With DD-PBE0 on HSE06 geometries, we obtain for N on O's site next to a vacancy of O in hexagonal La2O3 (P-3m1) (charge 0, spin 1/2, on the O site with 6 La at a mean 2.73 Å and the O site with 4 La at a mean 2.39 Å, about Cs symmetry, nucleus: La with 6 O at 2.30 to 2.73 Å, with the most spin) (remark: the isotropic part lacks core polarization) a ¹³⁹La isotropic hyperfine coupling constant of 140 MHz and an anisotropic ¹³⁹La hyperfine coupling constant b (A∥ = a + 2b) of 23.7 MHz.